HSE06 with spin-orbit coupling where it matters, at 300 K gives layered LiRhO2 [R-3m, no. 166] a m*_DOS,h (HSE06) of 9.86 m0.

HSE06 with spin-orbit coupling where it matters, at 300 K predicts that BeBON [P-6m2, no. 187] has a m*_DOS,h (HSE06) of 1.97 m0.